Simulation summary

ScRuRhGa (F$\bar{4}$3m) by DFT-LDA -> incompressibility 201 GPa